Crystal, Space group, Case, Method, Remark, ³¹P isotropic hyperfine interaction a_iso [MHz], Axial hyperfine parameter b of phosphorus-31 (with A∥ = a + 2b) [MHz]
zinc-blende GaP, F-43m, "Tc on Ga's site, charge -1, spin 1/2, about C3v symmetry, nucleus: P with 4 Ga at 2.35 to 2.36 Å, 5.88 Å from the atom with the most spin, mean of 3 alike", DD-PBE0 on HSE06 geometries, the isotropic part lacks core polarization, 56.1, 2.22